Computed values

When the etch step *RhF3 + *F → RhF4(g) (the Rh is an adatom, and takes F from the terrace) on Rh(111) + 1.0 F nm⁻² (terrace) (0.99 nm² surface cell) is calculated with RPBE//r2SCAN+rVV10 (remark: not checked against measurements; its electronic state is in doubt; r2SCAN+rVV10's magnetism here may be an artefact; the open-shell product is less sure), the energy of the desorbed gaseous product relative to its adsorbed state is 2.25 eV and the energy to desorb the gaseous product from its lowest-energy adsorbed form found is 2.42 eV.
We ran rev-vdW-DF2 on the surface reaction NH2* + O* → NH* + OH* on the Al-terminated Ni2Al3(10-11) surface and found that its d_TS(N-H), breaking bond is 1.43 Å, its H–O distance in the transition state, forming bond is 1.15 Å, its modulus of the imaginary harmonic frequency of the transition structure on a rigid slab is 722 cm-1, its net atomic Bader charges summed over the adsorbate in the transition state is -2.49 e and its ZPE(TS) − ZPE(reactant state) is -0.13 eV.
We ran HSE on a V_As–H complex near the pseudomorphic In0.5Ga0.5As/InP(001) interface (0.8 angstroms inside the In0.5Ga0.5As from interface 1) (remark: one site in one model; not checked against measurements) and found that its energy of reaction for passivation, with the atomic chemical potential fixed by H2 molecules and E_F at the centre of the In0.5Ga0.5As band gap (negative if energy is released) is -0.11 eV.
When Zr substituting for Ni in amorphous Ni60Nb40 (mean value over the sites sampled) is calculated with r²SCAN (remark: not checked against measurements; a learned potential made the glass; only 2 sites gave a value), the substitutional defect formation energy (bulk Zr and bulk Ni reservoirs) is 1.05 eV.
We ran ωB97M-V//ωB97X-D3(BJ) on gaseous AsMe2(NHtBu) (name: (tert-butylamino)dimethylarsine) and found that its change in cation energy upon geometry optimization from the neutral structure is -0.92 eV.
We ran DD-RSH-CAM on magnesium-site tantalum (TaMg) in ordered Mg0.25Zn0.75Se (P-43m) (ordered phase of the alloy) and found that its shortest Ta–Se separation, defect charge +3 is 2.42 Å, its tantalum displacement from the lattice site in the +3 charge state is 0.02 Å, its shortest Ta–Se separation, defect charge +2 is 2.47 Å, its tantalum displacement from the lattice site in the +2 charge state is 0.01 Å, its shortest Ta–Se separation, defect charge +1 is 2.53 Å and its tantalum displacement from the lattice site in the +1 charge state is 0.01 Å.
We ran HSE06 (relaxed in HSE06) on interstitial H in amorphous In-Si oxide (In:Si = 5:1) (mean over sites) (remark: a learned potential made the glass; not checked against measurements; in r2SCAN it would probably ionise first at some sites) and found that its E_a,min of a single metal-to-metal H hop, q = -1 is 0.78 eV.
We ran G0W0@ωB97X-D3(BJ)//ωB97X-D3(BJ) on gaseous CuF(dmap) (name: (1-dimethylamino-2-propoxo)fluorocopper) (remark: not checked against measurements) and found that its ionization energy of occupied level 13, counted from the highest, degenerate levels grouped is 12.8 eV, its ionization energy of occupied level 14, counted from the highest, degenerate levels grouped is 13.0 eV, its ionization energy of occupied level 15, counted from the highest, degenerate levels grouped is 13.0 eV, its ionization energy of occupied level 16, counted from the highest, degenerate levels grouped is 13.5 eV, its ionization energy of occupied level 17, counted from the highest, degenerate levels grouped is 13.6 eV and its ionization energy of occupied level 18, counted from the highest, degenerate levels grouped is 13.7 eV.
When a C atom (bonded to 2 H, C and Al; one of 3 alike) of intact adsorbed AlEt3 on AlN(0001), with NH2 on three in four of the top Al atoms and NH3 on the rest (coverage 1.00 per nm²) is calculated with r2SCAN ΔSCF on r2SCAN+rVV10 geometries (remark: not checked against measurements; the slab has an unscreened polarization field), the core-level shift (CLS) of C 1s relative to carbon bonded to 2 H, one C and one Al in the free AlEt3 molecule is -2.31 eV, the initial-state part of the C 1s binding-energy shift relative to C bonded to 2 H, C and Al in gaseous AlEt3 is -1.27 eV and the final-state (screening) contribution to the C 1s core-level shift relative to C bonded to 2 H, C and Al in gaseous AlEt3 is -1.04 eV.
We ran RPBE-D3//r2SCAN+rVV10 on Ti(OiPr)4 adsorbed on bare wurtzite ZnO(10-10) (undissociated, 0.54 molecules/nm²) (remark: not checked against measurements) and found that its adsorption energy, negative when adsorption is favourable is -3.31 eV.
We ran harmonic transition-state theory on optB88-vdW//rev-vdW-DF2 on the reaction HCOOH* → COOH* + H* on Ru(0001) precovered with 1.3 DMBD per nm² (1.59 nm² cell, dmbd: 2,3-dimethylbutadiene) (remark: the same calculation in rev-vdW-DF2 missed its lab check on clean surfaces' barriers) and found that its log10 of the forward rate coefficient in s⁻¹ at 200 °C is 10.3, its log10 of the forward rate coefficient in s⁻¹ at 300 °C is 10.7, its log10 of the forward rate coefficient in s⁻¹ at 400 °C is 10.9 and its log10 k_b (s⁻¹ per site, unit coverages) at 300 °C is 3.0.
When a slab model of the orthorhombic Pca21 Hf0.5Zr0.5O2 (011) surface (free-standing, 8 cation layers) (-1.5% in-plane biaxial strain, no adsorbates, polar axis along [001], Hf and Zr on alternating planes) is calculated with r2SCAN on r2SCAN+rVV10 geometries (remark: not checked against measurements; includes the effect of the field from its faces' net charge; it may have no barrier to the lower form; only metastable), the slab excess energy over the equally strained bulk, divided by the combined area of both faces is 1.839 J/m² and the energy relative to the unstrained bulk monoclinic (P21/c) phase is 600.5 meV per cation.
When H3PO4 attack on a ScF2(H2O)-NHSc(OH)2(H2O) cluster representing ScN with Sc–N bond rupture in aqueous medium (1 M etchant, 3 more waters treated explicitly, bond from the metal to the incoming group forms first) is calculated with ωB97M-V/SMD//B3LYP-D4 (remark: this method missed its lab check; includes the metal's uptake of water; the metal may hold too few waters; forms with a further bridge, which can be much lower, were left out), the complexation free energy at 25 °C (reactant complex minus separated reactants) is -124.0 kJ/mol, the ΔG of TS1 for Sc-O bond formation at 25 °C with respect to the separate reactants is -112.7 kJ/mol, the Gibbs free energy of the intermediate (bond intact, new non-water ligand on the metal) relative to the separated reactants at 25 °C is -157.8 kJ/mol, the ΔG(separated reactants → TS2) for Sc–N bond cleavage with transfer of hydrogen at 25 °C is -97.1 kJ/mol and the product-complex free energy at 25 °C, referenced to the free reactants is -199.3 kJ/mol.
We ran rev-vdW-DF2 on adsorbed SiCl4 on the Si-terminated tetragonal-phase MoSi2(112) slab with a preadsorbed (CH3)3CN coverage of 2.4 nm⁻² (surface cell area 1.65 nm²) (remark: this method missed its lab check on clean surfaces) and found that its surface binding energy of the adsorbate, E_b (negative if bound) is -0.40 eV.
We ran PBE0-D3(BJ) on r2SCAN+rVV10 geometries on the reaction Si-O + NH3 → Si-NH2 + H-O of one molecule with one Si-O bond in amorphous La2Si2O7 (at one 1.62 Å bond picked for a low transition state, with the attacked Si bonded to 4 O, and the leaving O to 1 Si and 2 La at angles of 85° and 125° to the bond) (remark: a learned potential made the glass; the highest of 3 saddles; a higher saddle may lie on the way) and found that its calculated supercell bandgap at the Γ point in the transition state is 6.07 eV.
When the ligand transfer F* + Al(C2H5)3 → C2H5* + AlF(C2H5)2, which hands C2H5 to a top Al atom (originally bonded to 4 F and 2 O) on amorphous-phase AlOF (1.39 nm² surface cell) is calculated with r2SCAN+rVV10 (remark: this method missed its lab check on barriers; a higher saddle may lie on the way; a lower path may exist; one site of one small amorphous model; the saddle may be that of another motion; the starting site has a lower form), the activation barrier relative to the adsorbed state is 1.41 eV, the ΔE_TS (relative to the separated reactants) is -0.05 eV and the barrier for the reverse step, starting from the adsorbed products is 1.39 eV.
We ran harmonic transition-state theory on r2SCAN+rVV10//rev-vdW-DF2 on the reaction Hf(CH3)2Cp2* → Hf(CH3)2(Cp)* + (Cp)* on Hf/N-terminated HfN(100) (remark: the same calculation in rev-vdW-DF2 missed its lab check on barriers; the saddle is mainly another motion than the bond's breaking) and found that its log10 k_b (s⁻¹ per site, unit coverages) at 300 °C is -13.6 and its log10 of the fraction of gas-phase collisions with the surface that lead to reaction at 300 °C is -1.0.
When an O atom (bonded to 2 Ga and 1 Zn at 1.80 to 1.95 Å) in amorphous Ga-Zn oxide (Ga:Zn = 5:1) (defect-free, quenched sample 7) is calculated with HSE06 on r2SCAN geometries (remark: such values missed their lab check; a learned potential made the glass), the ¹⁷O C_Q is 4.40 MHz.
We ran optB88-vdW//rev-vdW-DF2 on the reaction iPr-dad* → CH3CH(CH2)NCHCHNCH(CH3)CH3* + H* on Al-terminated NiAl(100) (iPr-dad: 1,4-diisopropyl-1,4-diazabutadiene) (remark: not checked against measurements) and found that its energy of reaction with all species adsorbed separately is -0.60 eV.
We ran HSE06 on r2SCAN geometries on an O atom (bonded to 2 Ga and 1 Zn; 3.16 Å from the defect) at an O vacancy (charge +2; the missing O was bonded to 1 Ga and 2 Zn; nearest metals Zn at 2.1 Å, Zn at 2.3 Å, Ga at 2.9 Å, Zn at 3.1 Å and Zn at 3.2 Å) in amorphous mixed oxide of indium, gallium and zinc in the atomic proportions 1:1:4 (remark: such values missed their lab check; a learned potential made the glass) and found that its ¹⁷O C_Q is 4.70 MHz.
When gas-phase ligand exchange between Si(CH3)4 and GeH4 to form SiH(CH3)3 and GeH3CH3 is calculated with CCSD(T)//ωB97X-D3(BJ) (remark: not checked against measurements), the enthalpy of reaction at 298 K is 16.2 kJ/mol.
When the etch step (*Si)(*SiH)Si(OH)2 + HF(g) → (*Si)SiF(OH)2 + *SiH2 (HF breaking the Si-Si chain bond; once the site has reacted with 1 H2O) on Si(110), with one H on each top Si atom (1.25 nm² cell) is calculated with RPBE//r2SCAN+rVV10 (remark: not checked against measurements), the reactant adsorption energy (negative if bound) is -0.28 eV, the ΔE_rxn from isolated reactants to product is 0.02 eV and the ΔE_r for the best of the sites examined (separated reactants to product) is -0.17 eV.
We ran LAK ΔSCF on r2SCAN geometries on a Zn atom (neighbours O at 1.91, 1.93, 2.03 and 2.04 Å; nearest metal Zn at 2.92 Å) in amorphous Ga-Zn oxide (Ga:Zn = 1:2) (defect-free, quenched sample 3) (remark: not checked against measurements; a learned potential made the glass) and found that its Zn 2p core-level binding energy shift relative to the Zn average in the defect-free film is 0.01 eV.
We ran r2SCAN+rVV10 on HfS2 (P-3m1) (1T, tensile strain along [2-1-10] with all other stresses allowed to relax) (remark: not checked against measurements; in r2SCAN+rVV10 an instability sets in before the peak) and found that its critical engineering strain ε_c at peak tensile stress is 25 %.